Simulation summary

| formula | symmetry | functional | result |
|---|---|---|---|
| Ag1 Ba2 O6 Re1 | Fm3̄m | HSE06 | calculated E_g^dir 2.37 eV; calculated SOC-corrected band gap 2.07 eV |
| monoclinic lithium metatitanate | - | r2SCAN | calculated E_g^dir 3.75 eV |
| Cu2 K1 P1 Se4 | P3₁21 | HSE06 | calculated E_g^dir 2.03 eV |
| Cl1 F1 O6 Y2 Zr2 | R3m | r2SCAN+rVV10 | calculated E_g^dir 4.60 eV |
| Al1 F1 S1 | P4₂/mmc | r2SCAN | calculated E_g^dir 3.88 eV |
| Ba1 O4 Sn3 | P6̄2c | HSE06 | calculated E_g^dir 2.56 eV; calculated SOC-corrected band gap 2.56 eV |
| PdF4 | Fdd2 | HSE06 | calculated E_g^dir 3.01 eV |
| ZnF2·H2O | Cmcm | HSE06 | calculated E_g^dir 6.23 eV |
| Be1 H1 O5 P1 Sr1 | P2₁/c | HSE06 | calculated E_g^dir 7.58 eV; mass density 3.49 g/cc |
| pyrite-type MgSe₂ | - | HSE06 | calculated E_g^dir 2.83 eV |
| Li2 Mg3 O6 Zr1 | C2/m | HSE06 | calculated E_g^dir 6.43 eV; calculated SOC-corrected band gap 6.33 eV; mass density 3.96 g/cc; E_hull (compound itself excluded from the hull) 16 meV atom⁻¹ |
| MgGaON | Pca21 | HSE06 | calculated E_g^dir 3.44 eV |